Computed values

tetragonal Al3 Ti1 (space group No. 139), B bound to the Al vacancy, energetically preferred Al site, B adjacent to 4 Ti and 8 Al, includes forming the vacancy, boron uptake from B<sub>2</sub>H<sub>6</sub> giving off H<sub>2</sub>, removed atom going to pure aluminum by r2SCAN+rVV10 on rescaled r2SCAN geometries (remark: not checked against measurements) → heat of solution without zero-point correction 1.74 eV, ZPE-corrected solution energy (ZPE from r2SCAN) 1.34 eV